First-principles data

formula; symmetry; case; experimental value; theory; shear modulus [GPa]; Young's modulus [GPa]
PrFe2Si2; I4/mmm; -; -; PBE; 79.5; 196
ScTa2CoB4; Immm; -; -; r²SCAN; 137.5; 341
UVN3; Pnma; -; -; r²SCAN; 120; 310
YNi2; Fd-3m; -; -; PBE; 47; 125
CuPF6 (copper(I) hexafluorophosphate); R-3; -; -; r²SCAN; 5; 13
Cs2SrMgBi2; Ibam; -; -; r²SCAN+rVV10; 8; 21
K2AuBS4; I4/mcm; no spin; -; r²SCAN; 17; 44
Li3BN2; P42/mnm; -; -; r²SCAN; 52; 126
HoCo4B4; P42/nmc; -; -; PBE; 105.8; 276
MnSiB; Cmcm; no spin; -; r²SCAN; 73; 198
NaBaBi; P-62m; -; -; r²SCAN+rVV10; 19; 46
SmRu2; R-3m; -; -; PBE; 32.6; 91
Al3VO6; R3; -; -; PBE; 98; 256
Hg3Br5Cl; Cmc21; -; -; r²SCAN+rVV10; 6; 15
LaAlSi; P-6m2; -; -; r²SCAN; 56.6; 137
MgIr2Sn2; P-3m1; -; -; r²SCAN; 59; 156
HgPo; Fm-3m; -; -; r²SCAN+rVV10; 17; 46
LiLa4AuO8; Cmmm; -; -; r²SCAN; 56; 146
CaOsB; P63/mmc; -; -; r²SCAN; 46; 122
SrCu2As2; I4/mmm; -; -; r²SCAN; 35; 91
Lu2Ni8Be9; R-3m; -; -; r²SCAN; 76; 194
Ho4O4(BO3)Cl; P21/c; -; -; r²SCAN+rVV10; 54; 143
wurtzite zinc telluride; P63mc; -; ZnTe (F-43m): shear modulus 23.5 GPa, Young's modulus 61.3 GPa (bulk sample, nanoindentation); r²SCAN+rVV10; 25; 64
MgB2C2; Pmma; -; -; r²SCAN; 122; 296